Calculated properties

hexagonal antiperovskite Ba3NSb [P63/mmc]
functional: RPBE
formation energy: -0.74 eV/atom

SnSi₂ [P3m1, #156], aluminum replacing silicon (Al(Si)) (site 6 of 8), 1 in 32
functional: PBEsol
remark: doubtful
substitution energy: 0.15 eV